First-principles data

DFT-PBE gives Pb2CSi in R3m, no. 160 a DOS within ~0.4 eV of EF of 0.232 states/eV per atom.
DFT-r2SCAN predicts that Co2FeMn in Immm, no. 71 has a DOS within ~0.4 eV of EF of 0.569 states/eV per atom, a spin polarization ratio near the Fermi energy of -42.71 % and a max. atomic spin moment ms of 3.268 μ_B.